r2SCAN predicts that BaZn2GaAl (I4mm) has a n(Ba 5p) per atom summed over filled states of 6.0, an occupied Ba 5p band centre relative to EF of -13.22 eV, a n(Zn 3d) per atom summed over filled states of 10, an occupied Zn 3d band centre relative to EF of -7.26 eV, a n(Ga 4s) per atom summed over filled states of 1.5 and an occupied Ga 4s band centre relative to EF of -6.07 eV.
r2SCAN predicts that half-Heusler ScPdBi (F-43m, #216) has a n(Sc 3d) per atom summed over filled states of 1.7, a normalized first moment of the occupied Sc 3d projected density of states about the VBM of -2.47 eV, a n(Pd 4d) per atom summed over filled states of 9.3, a normalized first moment of the occupied Pd 4d projected density of states about the VBM of -4.04 eV, a n(Bi 6s) per atom summed over filled states of 1.7 and a normalized first moment of the occupied Bi 6s projected density of states about the VBM of -11.80 eV.
r2SCAN gives YAlWO6 (P-31c) a n(Y 4d) per atom summed over filled states of 1.0, a normalized first moment of the occupied Y 4d projected density of states about the VBM of -2.72 eV, a n(Al 3p) per atom summed over filled states of 0.6, a normalized first moment of the occupied Al 3p projected density of states about the VBM of -3.67 eV, a n(W 5d) per atom summed over filled states of 3.0 and a normalized first moment of the occupied W 5d projected density of states about the VBM of -4.17 eV.
r2SCAN predicts that hexagonal YPd3Ga2 (P6/mmm, #191) has a n(Y 4d) per atom summed over filled states of 1.8, an occupied Y 4d band centre relative to EF of -2.66 eV, a n(Pd 4d) per atom summed over filled states of 9.2, an occupied Pd 4d band centre relative to EF of -3.70 eV, a n(Ga 4s) per atom summed over filled states of 1.1 and an occupied Ga 4s band centre relative to EF of -7.25 eV.
r2SCAN predicts that orthorhombic Ba3Au3In8 (Immm, #71) has a n(In 5p) per atom summed over filled states of 2.3 and an occupied In 5p band centre relative to EF of -2.81 eV.
r2SCAN gives orthorhombic V12NiAl3 (Pmmm, #47) a n(V 3d) per atom summed over filled states of 4.0, an occupied V 3d band centre relative to EF of -1.52 eV, a n(Ni 3d) per atom summed over filled states of 8.7, an occupied Ni 3d band centre relative to EF of -2.76 eV, a n(Al 3p) per atom summed over filled states of 2.6 and an occupied Al 3p band centre relative to EF of -2.69 eV.
r2SCAN+rVV10 gives trigonal NaMgScCl6 (P-31c, #163) a n(Sc 3d) per atom summed over filled states of 1.5, a n(Cl 3p) per atom summed over filled states of 5.6 and a normalized first moment of the occupied Cl 3p projected density of states about the VBM of -1.38 eV.
r2SCAN predicts that monoclinic Zn2MoO4(SeO3) (P21, #4) has a n(Zn 3d) per atom summed over filled states of 9.9, a normalized first moment of the occupied Zn 3d projected density of states about the VBM of -3.93 eV, a n(Mo 4d) per atom summed over filled states of 3.4, a normalized first moment of the occupied Mo 4d projected density of states about the VBM of -3.66 eV, a n(Se 4p) per atom summed over filled states of 2.1 and a normalized first moment of the occupied Se 4p projected density of states about the VBM of -4.64 eV.
r2SCAN predicts that tetragonal V5MoAl2 (P-4m2, #115) has a n(V 3d) per atom summed over filled states of 4.0, an occupied V 3d band centre relative to EF of -1.41 eV, a n(Mo 4d) per atom summed over filled states of 5.5, an occupied Mo 4d band centre relative to EF of -2.15 eV, a n(Al 3p) per atom summed over filled states of 2.5 and an occupied Al 3p band centre relative to EF of -2.63 eV.
r2SCAN predicts that niccolite (nickel arsenide) has a n(Ni 3d) per atom summed over filled states of 8.8, an occupied Ni 3d band centre relative to EF of -2.51 eV, a n(As 4s) per atom summed over filled states of 1.7, an occupied As 4s band centre relative to EF of -11.77 eV, a n(As 4p) per atom summed over filled states of 3.6 and an occupied As 4p band centre relative to EF of -4.40 eV.
r2SCAN+rVV10 predicts that orthorhombic RbK2InSb2 (Ibam, #72) has a n(Rb 4p) per atom summed over filled states of 6.0, a normalized first moment of the occupied Rb 4p projected density of states about the VBM of -12.08 eV, a n(K 3p) per atom summed over filled states of 6.0, a normalized first moment of the occupied K 3p projected density of states about the VBM of -14.70 eV, a n(In 5s) per atom summed over filled states of 1.1 and a normalized first moment of the occupied In 5s projected density of states about the VBM of -5.25 eV.
r2SCAN+rVV10 gives triclinic C9H16B10N2 (P-1, #2) a n(N 2p) per atom summed over filled states of 3.6 and a normalized first moment of the occupied N 2p projected density of states about the VBM of -4.50 eV.